formula  space group  system  theory  remark  result
HfZrO4  Pc  Fe substitutional on Hf, polar orthorhombic phase, Hf and Zr in alternate (001) planes, charge +1, spin 5/2, about C1 symmetry, nucleus: Hf with 7 O at 2.02 to 2.29 Å, 4.07 Å from the atom with the most spin  DD-PBE0 on HSE06 geometries  a lower, rearranged state exists  net spin on the atom (in its Voronoi cell) -0.010 electrons
o-HfO2  Pca2_1  Ti substitutional on Hf neighboring interstitial H, charge +2, spin 1/2, about C1 symmetry, nucleus: Hf with 7 O at 2.03 to 2.23 Å, 3.17 Å from the atom with the most spin  DD-PBE0 on HSE06 geometries  the electron may be partly the host's own  net spin on the atom (in its Voronoi cell) -0.005 electrons
diamond cubic Si  Fd-3m  Se on Si's site next to interstitial F, charge 0, spin 1/2, about Cs symmetry, nucleus: Si with 4 Si at 2.36 Å, 4.46 Å from the atom with the most spin, mean of 6 alike  DD-PBE0 on HSE06 geometries  probably depends on the cell's size; sensitive to the k-mesh  net spin on the atom (in its Voronoi cell) 0.003 electrons
α-Al2O3  R-3c  C on O's site next to Cl on O's site, charge 0, spin 1/2, about C1 symmetry, nucleus: Al with 5 O at 1.78 to 2.03 Å and 1 Cl at 2.28 Å, 4.86 Å from the atom with the most spin  PBEsol on HSE06 geometries  -  net spin on the atom (in its Voronoi cell) 0.016 electrons
3C-SiC  F-43m  Zn on Si's site, 3C polytype, charge 0, spin 1, about C3v symmetry, nucleus: Si with 4 C at 1.85 to 1.89 Å, 1.85 Å from the atom with the most spin, mean of 3 alike  PBEsol on HSE06 geometries  -  net spin on the atom (in its Voronoi cell) 0.004 electrons
wurtzite GaN  P63mc  Rh on Ga's site, charge -1, spin 3/2, about C3v symmetry, nucleus: Rh with 4 N at 2.13 Å, part of the defect and with the most spin  HSE06 hybrid DFT  -  net spin on the atom (in its Voronoi cell) 2.119 electrons; net s spin on the atom (in its PAW sphere) 0.004 electrons; net p spin on the atom (in its PAW sphere) 0.064 electrons; net d spin on the atom (in its PAW sphere) 1.858 electrons; net f spin on the atom (in its PAW sphere) 0.001 electrons
rutile SnO2  P42/mnm  Zn on Sn's site next to Zn on Sn's site, charge -3, spin 1/2, about Cs symmetry, nucleus: Sn with 6 O at 2.01 to 2.10 Å, 3.69 Å from the atom with the most spin  PBEsol on HSE06 geometries  a mean over unlike nuclei or directions; another electronic state than HSE06's  net spin on the atom (in its Voronoi cell) 0.000 electrons